Compound, System, Method, Remark, Result
amorphous InGaZnO4, "In atom (with a share of the trapped electrons; neighbours O at 2.10, 2.31 and 2.43 Å; nearest metal Zn at 2.64 Å; 2.85 Å from the defect) at interstitial H (charge -1; as a hydroxyl; nearest metals Ga at 2.3 Å, Ga at 2.5 Å, Zn at 2.8 Å, In at 2.9 Å and In at 3.0 Å)", LAK on r2SCAN geometries, "such values missed their lab check, which had only other elements; a learned potential made the glass; it may ionize in a larger cell; metals trap two of the electrons, and in HSE06 such forms are almost never as stable as charge +1; includes a lasting rearrangement of the glass", ¹¹⁵In C_Q -440 MHz; asymmetry parameter η of the electric field gradient tensor 0.51
amorphous In-Ga-Zn oxide (In:Ga:Zn = 3:1:2), "In atom (bonded to 6 O; 2.61 Å from the defect) at an O vacancy holding one H (charge +1; as H on metal; the missing O was bonded to 3 In and 1 Zn; nearest metals Zn at 1.7 Å, In at 2.2 Å, In at 2.5 Å, In at 2.6 Å and In at 3.4 Å)", LAK on r2SCAN geometries, "such values missed their lab check, which had only other elements; a learned potential made the glass; includes a lasting rearrangement of the glass", ¹¹⁵In C_Q 179 MHz
am-In2O3, "In atom (bonded to 6 O; 3.66 Å from the defect) at an O vacancy (charge 0; the missing O was bonded to 3 In; nearest metals In at 1.9 Å, In at 2.4 Å, In at 3.1 Å, In at 3.7 Å and In at 3.8 Å)", r2SCAN, "such values missed their lab check, which had only other elements; a learned potential made the glass; the structure isn't a minimum in HSE06; it may ionize in a larger cell; includes a lasting rearrangement of the glass", ¹¹⁵In C_Q -153 MHz; asymmetry parameter η of the electric field gradient tensor 0.72
amorphous In-Ga-Zn oxide (In:Ga:Zn = 2:1:1), "In atom (bonded to 5 O at 2.05 to 2.29 Å), defect-free, quenched sample 3", HSE06 on r2SCAN geometries, "such values missed their lab check, which had only other elements; a learned potential made the glass", ¹¹⁵In C_Q 181 MHz
"amorphous mixed oxide of indium, gallium and zinc in the atomic proportions 10:1:1", "In atom (bonded to 6 O at 2.09 to 2.30 Å), defect-free, melt-quenched sample 3", HSE06 on r2SCAN geometries, "such values missed their lab check, which had only other elements; a learned potential made the glass", ¹¹⁵In C_Q 198 MHz
"amorphous mixed oxide of indium, gallium and zinc in the atomic proportions 2:2:1", "In atom (bonded to 6 O; 2.94 Å from the defect) at interstitial H (charge +1; as a hydroxyl; nearest metals Ga at 2.4 Å, Ga at 2.4 Å, In at 2.9 Å, In at 3.1 Å and Ga at 3.1 Å)", r2SCAN, "such values missed their lab check, which had only other elements; a learned potential made the glass", ¹¹⁵In C_Q -141 MHz; asymmetry parameter η of the electric field gradient tensor 0.76
"amorphous mixed oxide of indium, gallium and zinc in the atomic proportions 1:2:1", "In atom (bonded to 5 O; to 6 O without the defect; 3.88 Å from the defect) at an O vacancy holding one H (charge +1; as H on metal; the missing O was bonded to 3 Ga; nearest metals Ga at 1.7 Å, Ga at 2.7 Å, Zn at 3.2 Å, Ga at 3.3 Å and Zn at 3.5 Å)", r2SCAN, "such values missed their lab check, which had only other elements; a learned potential made the glass", ¹¹⁵In C_Q 182 MHz; asymmetry parameter η of the electric field gradient tensor 0.34
amorphous In-Ga-Zn oxide (In:Ga:Zn = 3:2:1), "In atom (bonded to 5 O at 2.03 to 2.44 Å), defect-free, quenched sample 2", HSE06 on r2SCAN geometries, "such values missed their lab check, which had only other elements; a learned potential made the glass", ¹¹⁵In C_Q -285 MHz
"amorphous mixed oxide of indium, gallium and zinc in the atomic proportions 1:3:2", "In atom (bonded to 5 O; 2.23 Å from the defect) at an O vacancy (charge 0; the missing O was bonded to 2 In and 1 Ga; nearest metals Ga at 1.6 Å, In at 1.7 Å, In at 2.2 Å, Zn at 2.7 Å and Ga at 2.7 Å)", HSE06 on r2SCAN geometries, "such values missed their lab check, which had only other elements; a learned potential made the glass; the sign means little, as η is near 1", ¹¹⁵In C_Q 214 MHz
amorphous In-Ga-Zn oxide (In:Ga:Zn = 3:1:1), "In atom (bonded to 5 O; 3.98 Å from the defect) at an O vacancy holding one H (charge -1; as H on metal; the missing O was bonded to 2 In and 1 Zn; nearest metals Ga at 1.1 Å, Zn at 1.8 Å, Zn at 2.0 Å, In at 3.3 Å and Zn at 3.4 Å)", LAK on r2SCAN geometries, "such values missed their lab check, which had only other elements; a learned potential made the glass; it may ionize in a larger cell; metals trap two of the electrons, and in HSE06 such forms are almost never as stable as charge +1; the sign means little, as η is near 1", ¹¹⁵In C_Q -215 MHz
amorphous In-Ga oxide (In:Ga = 1:2), "In atom (with a share of the trapped electrons; neighbours O at 2.13, 2.21, 2.27 and 2.57 Å; nearest metal In at 3.15 Å; 2.41 Å from the defect) at interstitial H (charge -1; as a hydroxyl; nearest metals In at 2.4 Å, In at 2.7 Å, In at 2.7 Å, In at 2.8 Å and In at 3.0 Å)", HSE06 on r2SCAN geometries, "such values missed their lab check, which had only other elements; a learned potential made the glass; it may ionize in a larger cell; metals trap two of the electrons, and in HSE06 such forms are almost never as stable as charge +1; includes a lasting rearrangement of the glass", ¹¹⁵In C_Q 331 MHz; asymmetry parameter η of the electric field gradient tensor 0.43
"amorphous mixed oxide of indium, gallium and zinc in the atomic proportions 1:3:6", "In atom (bonded to 5 O and 1 H; to 5 O without the defect; 1.91 Å from the defect) at interstitial H (charge -1; as H on metal; nearest metals Zn at 1.7 Å, In at 1.9 Å, Zn at 2.8 Å, Zn at 2.9 Å and Zn at 3.2 Å)", r2SCAN, "such values missed their lab check, which had only other elements; a learned potential made the glass; usually not the lowest form at this charge", ¹¹⁵In C_Q 182 MHz; asymmetry parameter η of the electric field gradient tensor 0.29
amorphous ternary oxide containing indium and gallium in a mole ratio of 3 to 1, "In atom (bonded to 6 O; 2.72 Å from the defect) at an O vacancy holding one H (charge -1; as H on metal; the missing O was bonded to 3 In and 1 Ga; nearest metals In at 2.1 Å, Ga at 2.2 Å, In at 2.5 Å, In at 2.7 Å and In at 3.7 Å)", r2SCAN, "such values missed their lab check, which had only other elements; a learned potential made the glass; it may ionize in a larger cell; metals trap two of the electrons, and in HSE06 such forms are almost never as stable as charge +1", ¹¹⁵In C_Q 297 MHz; asymmetry parameter η of the electric field gradient tensor 0.68
amorphous ternary oxide containing indium and zinc in a mole ratio of 1 to 1, "In atom (bonded to 5 O; 3.51 Å from the defect) at an O vacancy holding one H (charge +1; as H on metal; the missing O was bonded to 1 In and 3 Zn; nearest metals Zn at 1.7 Å, In at 2.2 Å, Zn at 2.4 Å, Zn at 2.5 Å and In at 3.3 Å)", HSE06 on r2SCAN geometries, "such values missed their lab check, which had only other elements; a learned potential made the glass", ¹¹⁵In C_Q 174 MHz
"amorphous mixed oxide of indium, gallium and zinc in the atomic proportions 1:1:4", "In atom (bonded to 5 O; 2.87 Å from the defect) at interstitial H (charge -1; as H on metal; nearest metals Zn at 1.6 Å, Zn at 1.8 Å, In at 2.9 Å, Zn at 3.0 Å and In at 3.3 Å)", HSE06 on r2SCAN geometries, "such values missed their lab check, which had only other elements; a learned potential made the glass; usually not the lowest form at this charge", ¹¹⁵In C_Q 282 MHz
amorphous ternary oxide containing indium and zinc in a mole ratio of 2 to 1, "In atom (bonded to 5 O at 2.05 to 2.13 Å), defect-free, melt-quenched sample 1", LAK on r2SCAN geometries, "such values missed their lab check, which had only other elements; a learned potential made the glass", ¹¹⁵In C_Q 295 MHz